Computed values

RPBE//rev-vdW-DF2 gives CHICO* dissociation to CICO* + H* at the (0001) surface of ruthenium (remark: not checked against measurements) a reaction energy (each species adsorbed separately) of 2.74 eV.

RPBE//r2SCAN+rVV10 gives the reaction O-H* + TiCl4 → O-TiCl3* + HCl (first ligand exchange) on amorphous InGaZnO₄ surface bearing 6.9 OH groups per nm² (surface cell area 1.16 nm²) (remark: not checked against measurements; one patch of a glass that a learned potential made) a reaction energy (from the separated reactants to the separated products, at the best site found) of 0.14 eV.